r²SCAN+rVV10 gives Na3YPu2Se6 (C2/m) a sizes of spin moments (with spin-orbit coupling, Pu) of 4.63 μB and a net spin moment (with spin-orbit coupling) of 9.70 μB per formula unit.
r²SCAN+U gives tetragonal Cs4NpO5 (I4) a sizes of spin moments (with spin-orbit coupling, Np) of 0.92 μB.
r2SCAN meta-GGA gives monoclinic Sr2AuRhO6 (C2/m) a sizes of spin moments (with spin-orbit coupling, Rh) of 0.83 μB.
r2SCAN meta-GGA predicts that WCrRh6 (P-6m2) has a sizes of spin moments (with spin-orbit coupling, Cr) of 2.67 μB.
r2SCAN meta-GGA gives TiTa4Fe5 (P4/mmm) a sizes of spin moments (with spin-orbit coupling, Ti) of 0.68 μB, a sizes of spin moments (with spin-orbit coupling, Ta) of 0.32 μB, a sizes of spin moments (with spin-orbit coupling, Fe) of 1.54 μB and a net spin moment (with spin-orbit coupling) of 4.09 μB per formula unit.
r2SCAN meta-GGA gives CaFeHf2N4 (Cmcm) a sizes of spin moments (with spin-orbit coupling, Fe) of 2.71 μB.
r2SCAN meta-GGA gives tetragonal Fe3RuIr12 (P4/mmm) a sizes of spin moments (with spin-orbit coupling, Fe) of 3.24 μB.
r²SCAN+rVV10 predicts that orthorhombic FrHgPuSe3 (Cmcm) has a sizes of spin moments (with spin-orbit coupling, Pu) of 4.69 μB and a net spin moment (with spin-orbit coupling) of 4.86 μB per formula unit.